Al₂CoRu in I4₁/amd, No. 141 | PBE (remark: doubtful: it includes the strain energy of another functional's geometry) | formation energy per atom -0.6 eV per atom